{"compound": "Sn14Ag3Rb3Sb6", "space_group": "No. 200", "method": "r2SCAN+rVV10", "formation energy per atom [eV atom⁻¹]": -0.10}
{"compound": "MoTaTe4", "space_group": "No. 160", "method": "r2SCAN+rVV10", "formation energy per atom [eV atom⁻¹]": -0.34}
{"compound": "NH3OF4", "space_group": "P1", "method": "r2SCAN+rVV10", "formation energy per atom [eV atom⁻¹]": -1.30}
{"compound": "CoLiAs", "space_group": "No. 129", "method": "r2SCAN+rVV10", "formation energy per atom [eV atom⁻¹]": -0.46}
{"compound": "Zn4Li2O5", "space_group": "No. 82", "method": "HSE", "formation energy per atom [eV atom⁻¹]": -1.61}
{"compound": "PbSCNCl", "space_group": "No. 2", "method": "r²SCAN", "formation energy per atom [eV atom⁻¹]": -0.38}
{"compound": "RhSbTe", "space_group": "Pmn21", "method": "r²SCAN", "formation energy per atom [eV atom⁻¹]": -0.56}
{"compound": "AcBrCl2", "space_group": "No. 63", "method": "r2SCAN+rVV10", "formation energy per atom [eV atom⁻¹]": -2.77}
{"compound": "K5V3F20", "space_group": "P21/c", "method": "r2SCAN+rVV10", "formation energy per atom [eV atom⁻¹]": -3.08}
{"compound": "CaLuO(BO3)", "space_group": "P21/m", "method": "r²SCAN", "formation energy per atom [eV atom⁻¹]": -3.30}
{"compound": "Au2BaO4", "space_group": "No. 88", "method": "r²SCAN", "formation energy per atom [eV atom⁻¹]": -1.22}
{"compound": "Rh3AcB2", "space_group": "No. 191", "method": "r²SCAN", "formation energy per atom [eV atom⁻¹]": -0.63}
{"compound": "Ca3Ge3Te2S4", "space_group": "No. 164", "method": "r²SCAN", "formation energy per atom [eV atom⁻¹]": -1.21}
{"compound": "Sn2HfSeS5", "space_group": "No. 156", "method": "r2SCAN+rVV10", "formation energy per atom [eV atom⁻¹]": -0.91}
{"compound": "IrCa2LiN2", "space_group": "No. 47", "method": "r²SCAN", "formation energy per atom [eV atom⁻¹]": -0.76}
{"compound": "Pb5Al2Te8", "space_group": "P-3m1", "method": "r2SCAN+rVV10", "formation energy per atom [eV atom⁻¹]": -0.44}
{"compound": "ScHgO2F", "space_group": "No. 47", "method": "HSE", "formation energy per atom [eV atom⁻¹]": -2.44}
{"compound": "NbK3O4", "space_group": "No. 31", "method": "r²SCAN", "formation energy per atom [eV atom⁻¹]": -2.38}
{"compound": "Sr2BrCl3", "space_group": "No. 224", "method": "r2SCAN+rVV10", "formation energy per atom [eV atom⁻¹]": -2.78}
{"compound": "PdCs3F5", "space_group": "No. 63", "method": "r2SCAN+rVV10", "formation energy per atom [eV atom⁻¹]": -2.49}
{"compound": "lithium aluminium oxide", "space_group": "No. 92", "measured": "formation enthalpy = -1188.7 kJ/mol (γ, 298.15 K, solution calorimetry)", "method": "r2SCAN+rVV10", "formation energy per atom [eV atom⁻¹]": -2.98}
{"compound": "Bi2Tl2Ag", "space_group": "No. 38", "method": "r²SCAN", "formation energy per atom [eV atom⁻¹]": 0.09}
{"compound": "ScLaSi", "space_group": "No. 139", "method": "r²SCAN", "formation energy per atom [eV atom⁻¹]": -0.70}
{"compound": "niobium monohydride", "space_group": "No. 119", "method": "r²SCAN", "formation energy per atom [eV atom⁻¹]": -0.26}
{"compound": "La3CaSb2", "space_group": "No. 107", "method": "r²SCAN", "formation energy per atom [eV atom⁻¹]": -1.04}
{"compound": "sodium metaniobate", "space_group": "No. 2", "measured": "NaNbO3 (orthorhombic, Pbcm): formation enthalpy = -1287 kJ/mol (298 K)", "method": "r²SCAN", "formation energy per atom [eV atom⁻¹]": -2.69}
{"compound": "MgAl2S4", "space_group": "R-3m", "method": "r²SCAN", "formation energy per atom [eV atom⁻¹]": -1.37}
{"compound": "GaSrCl3", "space_group": "No. 161", "method": "r2SCAN+rVV10", "formation energy per atom [eV atom⁻¹]": -1.98}
{"compound": "WCdBa2O6", "space_group": "No. 87", "method": "HSE", "formation energy per atom [eV atom⁻¹]": -2.42}
{"compound": "PbBaNa2", "space_group": "No. 59", "method": "r²SCAN", "formation energy per atom [eV atom⁻¹]": -0.42}
{"compound": "Rh3YSi2", "space_group": "No. 65", "method": "r2SCAN+rVV10", "formation energy per atom [eV atom⁻¹]": -1.11}
{"compound": "PbPdSiP4O14", "space_group": "No. 11", "method": "r2SCAN+rVV10", "formation energy per atom [eV atom⁻¹]": -2.24}